Calculated properties

With rev-vdW-DF2//r2SCAN+rVV10, we obtain for MeOH adsorbed on amorphous SiO2 with 2.1 OSiMe3 and 2.1 OH per nm² (coverage 0.69 per nm², intact) (remark: not checked against measurements; distant slab atoms move, so it may depend on the cell's size; one small patch, and a learned potential made the glass; the surface is metastable, as it has a lower form) an adsorption energy (negative if bound) of -0.67 eV.

With rev-vdW-DF2//r2SCAN+rVV10, we obtain for 2,2,6,6-tetramethyl-3,5-heptanedione (enol) adsorbed on Si(100)-(2×1), with one Cl on each dimer atom (coverage 0.42 per nm², intact) (remark: not checked against measurements) an adsorption energy (negative if bound) of -0.49 eV.